Computed values

Within r2SCAN + one-dimensional multiphonon theory with HSE06 coupling, a substitutional carbon impurity at the oxygen site (C_O) in c-diindium trioxide (total magnetic moment 1 μB for q = +3 and 0 μB for q = +2) (remark: it has rearranged away from the named sites; a lower state was found; one charge is never the lowest (negative U); from an extrapolated curve; near or past the s-wave limit, so it only shows fast capture; such values missed their lab check badly, and real capture can be far faster) is found to have an electron trapping cross-section at 300 K, direct multiphonon mechanism, trap charge +3 before capture of 1.1e-11 cm².
Interstitial Zr in monoclinic ZrO2 (space group P21/c) (net spin 1 μB at charge +1 and 0 μB at charge 0) was studied in DD-r2SCAN + one-dimensional multiphonon theory with HSE06 coupling (remark: near or past the s-wave limit, so it only shows fast capture; such values missed their lab check badly, and real capture can be far faster), where its electron trapping cross-section at 300 K, direct multiphonon mechanism, trap charge +1 before capture equals 1.4e-13 cm².
An interstitial nickel atom (Ni_i) in sapphire (aluminum(III) oxide) (total magnetic moment 0 μB for q = 0 and 1 μB for q = -1) was studied in HSE06 + one-dimensional multiphonon theory (remark: one charge is never the lowest (negative U); from an extrapolated curve; such values missed their lab check badly, and real capture can be far faster), where its electron trapping cross-section at 300 K, direct multiphonon mechanism, trap charge 0 before capture equals 1.9e-18 cm², its electron trapping cross-section at 150 K, direct multiphonon mechanism, trap charge 0 before capture equals 1.1e-21 cm², its electron trapping cross-section at 450 K, direct multiphonon mechanism, trap charge 0 before capture equals 4.5e-17 cm², its electron trapping coefficient at 300 K via direct multiphonon emission, trap charge state 0 prior to capture equals 3.6e-11 cm³/s and its apparent activation energy for thermally activated electron capture, from σ_n(T) near 300 K, capture at charge 0 equals 0.23 eV.
A substitutional fluorine impurity at the oxygen site next to a substitutional sulfur impurity at the oxygen site (F_O–S_O) in quartz (silicon(IV) oxide) (space group P3_221) (total magnetic moment 1 μB for q = 0 and 0 μB for q = -1, metastable configuration at q = -1) was studied in DD-r2SCAN + one-dimensional multiphonon theory with HSE06 coupling (remark: one charge is never the lowest (negative U); depends on where the coupling is taken; such values missed their lab check badly, and real capture can be far faster), where its electron trapping cross-section at 300 K, direct multiphonon mechanism, trap charge 0 before capture equals 7.6e-17 cm².
A substitutional oxygen impurity at the arsenic site (O_As) in gallium monoarsenide (total magnetic moment 0 μB for q = +1 and 1 μB for q = 0) was studied in DD-r2SCAN + one-dimensional multiphonon theory with HSE06 coupling (remark: one charge is never the lowest (negative U); from an extrapolated curve; such values missed their lab check badly, and real capture can be far faster), where its hole-capture cross section of the 0 charge state at 300 K, direct multiphonon process equals 1.6e-17 cm².
Within DD-r2SCAN + one-dimensional multiphonon theory with HSE06 coupling, substitutional gold next to substitutional tin (Au_Si–Sn_Si) in elemental silicon (total magnetic moment 1 μB for q = 0 and 0 μB for q = -1) (remark: from an extrapolated curve; other routes probably dominate; such values missed their lab check badly, and real capture can be far faster) is found to have a hole-capture cross section of the -1 charge state at 300 K, direct multiphonon process of 1.1e-23 cm².
A substitutional zirconium impurity at the gallium site next to a missing oxygen atom (Zr_Ga–v_O) in β-gallium sesquioxide (on a 6-coordinated Ga (⟨Ga–O⟩ = 2.00 Å) and a 4-coordinated O (⟨O–Ga⟩ = 2.01 Å), M = 1 μB (q = +2) and 0 μB (q = +1), metastable structure at q = +2, +1) was studied in r2SCAN + one-dimensional multiphonon theory with HSE06 coupling (remark: one charge is never the lowest (negative U); the pair isn't bound at some charges; the host also self-traps holes; the repulsion is overstated; such values missed their lab check badly, and real capture can be far faster), where its hole-capture cross section of the +1 charge state at 300 K, direct multiphonon process equals 2.5e-21 cm².
Within HSE06 + one-dimensional multiphonon theory, a substitutional aluminum impurity at the zinc site next to a missing zinc atom (Al_Zn–v_Zn) in indium gallium zinc oxide (space group P2/m) (ordered cations, spin moment of 1 μB in the 0 charge state and 0 μB in the -1 charge state) (remark: one charge is never the lowest (negative U); the carrier changes its orbital on the way; from an extrapolated curve; near or past the s-wave limit, so it only shows fast capture; such values missed their lab check badly, and real capture can be far faster) is found to have a hole-capture cross section of the -1 charge state at 300 K, direct multiphonon process of 1.1e-13 cm², a hole-capture cross section of the -1 charge state at 150 K, direct multiphonon process of 2.5e-13 cm², a hole-capture cross section of the -1 charge state at 450 K, direct multiphonon process of 6.4e-14 cm², a nonradiative hole capture coefficient at 300 K, direct multiphonon emission, for a centre initially in charge state -1 of 8.8e-07 cm³/s and a thermal activation energy of σ_p near 300 K, hole capture by the defect in charge state -1 of -0.03 eV.
Within HSE06 + one-dimensional multiphonon theory, Sb on N's site in wurtzite AlN (space group P63mc) (net spin 0 μB at charge +4 and 1 μB at charge +3, in a metastable form at charge +3) (remark: one charge is never the lowest (negative U); the spin is unsure; a lower electronic state was found; an unsure charge correction; the repulsion is overstated; depends on where the coupling is taken; such values missed their lab check badly, and real capture can be far faster) is found to have a hole-capture cross section of the +3 charge state at 300 K, direct multiphonon process of 1e-22 cm², a hole-capture cross section of the +3 charge state at 450 K, direct multiphonon process of 1.5e-21 cm², a nonradiative hole capture coefficient at 300 K, direct multiphonon emission, for a centre initially in charge state +3 of 9.3e-16 cm³/s and a thermal activation energy of σ_p near 300 K, hole capture by the defect in charge state +3 of 0.19 eV.
A substitutional tungsten impurity at the hafnium site next to an interstitial hydrogen atom (W_Hf–H_i) in ordered Hf0.5Zr0.5O2 (space group Pc) (total magnetic moment 1 μB for q = -2 and 0 μB for q = -3, metastable configuration at q = -3) was studied in HSE06 + one-dimensional multiphonon theory (remark: such values missed their lab check badly, and real capture can be far faster), where its electron trapping cross-section at 300 K, direct multiphonon mechanism, trap charge -2 before capture equals 1.9e-19 cm², its electron trapping cross-section at 150 K, direct multiphonon mechanism, trap charge -2 before capture equals 1.3e-20 cm², its electron trapping cross-section at 450 K, direct multiphonon mechanism, trap charge -2 before capture equals 7.2e-19 cm², its electron trapping coefficient at 300 K via direct multiphonon emission, trap charge state -2 prior to capture equals 1.7e-12 cm³/s and its apparent activation energy for thermally activated electron capture, from σ_n(T) near 300 K, capture at charge -2 equals 0.09 eV.
Within HSE06 + one-dimensional multiphonon theory, a substitutional calcium impurity at the hafnium site next to an interstitial fluorine atom (Ca_Hf–F_i) in m-hafnium(IV) oxide (total magnetic moment 1 μB for q = -2 and 0 μB for q = -3, metastable configuration at q = -3) (remark: one charge is never the lowest (negative U); other routes probably dominate; such values missed their lab check badly, and real capture can be far faster) is found to have an electron trapping cross-section at 300 K, direct multiphonon mechanism, trap charge -2 before capture of 2.8e-24 cm², an electron trapping cross-section at 450 K, direct multiphonon mechanism, trap charge -2 before capture of 5.6e-23 cm², an electron trapping coefficient at 300 K via direct multiphonon emission, trap charge state -2 prior to capture of 2.6e-17 cm³/s and an apparent activation energy for thermally activated electron capture, from σ_n(T) near 300 K, capture at charge -2 of 0.20 eV.
A substitutional iridium impurity at the gallium site (Ir_Ga) in gallium monophosphide (total magnetic moment 1 μB for q = +1 and 0 μB for q = 0) was studied in HISS + one-dimensional multiphonon theory with HSE06 coupling (remark: the spin is unsure; a lower electronic state was found; from an extrapolated curve; such values missed their lab check badly, and real capture can be far faster), where its hole-capture cross section of the 0 charge state at 300 K, direct multiphonon process equals 1.1e-17 cm².